DFT results

According to MS1, neutral Sb_S in cubic Pd3Sb2S2 in #199 (28-site supercell) has a near-Fermi-level density of states (DOS, window half-width ≈ 0.4 eV) of 0.325 states/eV per atom.